Computed values

* slab model of the monoclinic ZrO2 (-111) surface (P21/c, free-standing, 5 cation layers), each surface carrying 4 added HF per 44 Å²: r2SCAN+rVV10 (remark: not checked against measurements) surface excess stress parallel to the cell edge of length 6.76 Å (positive values indicate tension) -0.67 N/m, surface stress σs perpendicular to the 6.76 Å cell vector (negative if compressive) -0.39 N/m, unsigned shear surface stress along the cell's 6.76 Å side 0.65 N/m